BaPd₂P₂ [P4/mmm], La replacing Ba, 12.5% La by WC → electronic density of states near the Fermi level (within about 0.4 eV) 0.351 states/eV per atom
fluorite-type CoSi2 [Fm-3m], Sb substituting for Si, 1 in 16 by rev-vdW-DF2 → electronic density of states near the Fermi level (within about 0.4 eV) 0.322 states/eV per atom
HfTaSe₃Te [Pm], neutral vacancy on the Se sublattice (site 4 of 6), 24-atom cell by PBE+D3(BJ) → electronic density of states near the Fermi level (within about 0.4 eV) 0.499 states/eV per atom
Nb₄RuAlC₂ [P3̄m1] by LDA → electronic density of states near the Fermi level (within about 0.4 eV) 0.485 states/eV per atom
AuIn₂Sb₂ [P1̄], neutral Au-on-In antisite defect, 30-atom cell by PBEsol → electronic density of states near the Fermi level (within about 0.4 eV) 0.391 states/eV per atom
Hg₂AsI [R3m] by PBE+SOC → electronic density of states near the Fermi level (within about 0.4 eV) 0.102 states/eV per atom
CsSeO₄ [I4₁/amd] by r²SCAN → electronic density of states near the Fermi level (within about 0.4 eV) 0.807 states/eV per atom
NbWSe2Te2 [P3m1] by vdW-DF → electronic density of states near the Fermi level (within about 0.4 eV) 0.446 states/eV per atom
HfTaSe4 [P-3m1], Nb substituting for Ta, 1 in 4 by LDA → electronic density of states near the Fermi level (within about 0.4 eV) 0.364 states/eV per atom
TiNbC [P3m1], neutral interstitial N atom, 27-atom cell by PBEsol → electronic density of states near the Fermi level (within about 0.4 eV) 0.613 states/eV per atom
Pb3Ge8C [Pm] by PBEsol → electronic density of states near the Fermi level (within about 0.4 eV) 0.314 states/eV per atom
ordered Ta₀.₅Nb₀.₅C [R3̄m], neutral interstitial H atom, 28-atom cell by PW91 → electronic density of states near the Fermi level (within about 0.4 eV) 0.311 states/eV per atom